First-principles data

Crystal & Symmetry & Case & Functional & Remark & Result & observed \\
\hline
Sn2Bi2Se5 & P-3m1 & CB electrons & r2SCAN+SOC & The undoped crystal's own electrons and holes change the coefficient by 10 μV/K or more up to 10¹⁹ per cm³ at 300 K, up to 10²⁰ at 600 K and up to 10²⁰ at 900 K, and the second set's often at heavier doping and lower temperature too. Those values, of which some even have their sign reversed, hang on the gap, and on giving electrons and holes the same relaxation time. r2SCAN usually makes a gap too narrow. HSE06 gives these bands a gap of 0.14 eV & S (300 K, doping 1e+18 cm⁻³) 77 μV/K; S (300 K, doping 1e+19 cm⁻³) -64 μV/K; S (300 K, doping 1e+20 cm⁻³) -76 μV/K & - \\
clathrate-I silicon & - & - & r²SCAN & - & electron Fröhlich coupling constant 0.003; stabilisation energy of the electron polaron 0.099 meV; effective mass of the electron polaron 0.72 m_0; hole Fröhlich coupling constant 0.002; hole-polaron binding energy Eb 0.091 meV; m_pol (holes) 0.60 m_0 & - \\
SiSeS & Ima2 & CB electrons & HSE06+SOC & - & highest power factor normalised by the relaxation time at 300 K 6.2 ×10¹⁰ W/(m K² s); highest power factor normalised by the relaxation time at 600 K 16 ×10¹⁰ W/(m K² s); highest power factor normalised by the relaxation time at 900 K 29 ×10¹⁰ W/(m K² s) & - \\
Sm2ThS5 & Pnma & - & r²SCAN & - & wavenumber of the most intense infrared band 163 cm-1; maximum IR mode intensity 853 km/mol; summed IR intensity ΣI_IR 4345 km/mol; largest ωLO among the polar modes 351 cm-1 & - \\
ZnSc2GeO6 & R3 & - & r²SCAN & - & vib. free energy (50 K) 69 meV per atom; vib. free energy (100 K) 68 meV per atom; vib. free energy (200 K) 60 meV per atom; vib. free energy (298 K) 46 meV per atom; vib. free energy (600 K) -34 meV per atom; vib. free energy (1000 K) -195 meV per atom & - \\
CuLaSrSe2S & Cmcm & - & r2SCAN+rVV10 and r2SCAN & - & effective longitudinal optical phonon frequency 26 meV & - \\
Nb3TaLi4O12 & R3 & CB electrons & HSE06+SOC & - & S (600 K, doping 1e+18 cm⁻³) -794 μV/K; S (600 K, doping 1e+19 cm⁻³) -596 μV/K; S (600 K, doping 1e+20 cm⁻³) -398 μV/K; S (600 K, doping 1e+21 cm⁻³) -204 μV/K & - \\
ilmenite-type manganese metagermanate & R-3 & - & r2SCAN+U & - & highest phonon frequency ω_max 707 cm-1; average phonon wavenumber 380 cm-1; θD (from mean phonon frequency) 729 K; largest frequency gap in the phonon band structure 9 cm-1; E_ZPE 70.7 meV per atom; specific heat at constant volume at 298 K 0.529 J/g·K & MnGeO3 (orthopyroxene (enstatite type), Pbca): Debye temperature = 230 K (calorimetric, from heat capacity between 15.6 and 29 K) \\
NiEr2As2 & P6_3/mmc & p-type transport & r2SCAN+SOC & The undoped crystal's own electrons and holes change the coefficient by 10 μV/K or more up to 10²¹ per cm³ at 300 K, up to 10²¹ at 600 K and up to 10²¹ at 900 K, and the second set's often at heavier doping and lower temperature too. Those values, of which some even have their sign reversed, hang on the overlap, and on giving electrons and holes the same relaxation time. r2SCAN can close a real gap. In the DFT code and without spin-orbit coupling, HSE06 gives these bands no gap & S (900 K, doping 1e+18 cm⁻³) -25 μV/K; S (900 K, doping 1e+19 cm⁻³) -25 μV/K; S (900 K, doping 1e+20 cm⁻³) -23 μV/K; S (900 K, doping 1e+21 cm⁻³) -9 μV/K & - \\
magnesium pyrosulfate & P-1 & CB electrons & HSE06+SOC & - & S (900 K, doping 1e+18 cm⁻³) -571 μV/K; S (900 K, doping 1e+19 cm⁻³) -374 μV/K; S (900 K, doping 1e+20 cm⁻³) -187 μV/K & - \\
CuDyBaTe3 & Cmcm & - & r2SCAN+rVV10 & - & vib. free energy (50 K) 17 meV per atom; vib. free energy (100 K) 9 meV per atom; vib. free energy (200 K) -22 meV per atom; vib. free energy (298 K) -64 meV per atom; vib. free energy (600 K) -238 meV per atom; vib. free energy (1000 K) -530 meV per atom & - \\
Ba6TeSe2S3 & C2/m & - & r2SCAN+rVV10 and r2SCAN & - & wavenumber of the most intense infrared band 150 cm-1; maximum IR mode intensity 527 km/mol; summed IR intensity ΣI_IR 3360 km/mol; largest ωLO among the polar modes 235 cm-1 & - \\
Ag3PO4 & C2/c & - & r2SCAN+SOC & The undoped crystal's own electrons and holes change the coefficient by 10 μV/K or more up to 10¹⁸ per cm³ at 600 K and up to 10¹⁹ at 900 K, and the second set's often at heavier doping and lower temperature too. Those values, of which some even have their sign reversed, hang on the gap, and on giving electrons and holes the same relaxation time. r2SCAN usually makes a gap too narrow. HSE06 gives these bands a gap of 1.76 eV & ratio of electrical conductivity to relaxation time at 600 K without doping 0.0047 ×10¹⁸ per Ω m s; ratio of electrical conductivity to relaxation time at 900 K without doping 0.097 ×10¹⁸ per Ω m s & - \\
SnTeSe & C2/m & at 600 kelvin & r2SCAN+rVV10 & - & third-order force as a percentage of the second-order force for classical thermal displacements 29; percentage share of four-phonon interactions in the scattering of heat-conducting phonons 10; percentage of lattice thermal conductivity from wave-like tunnelling 8 & - \\
hafnium(IV) nitride & C2/m & at 300 kelvin & r²SCAN & - & 50% quantile of the κL-weighted phonon frequency distribution 79 cm-1; 90% quantile of the κL-weighted phonon frequency distribution 206 cm-1 & - \\
IrSbTe & P2_13 & at 300 kelvin & r²SCAN & - & 50% quantile of the κL-weighted phonon frequency distribution 65 cm-1; 90% quantile of the κL-weighted phonon frequency distribution 129 cm-1 & - \\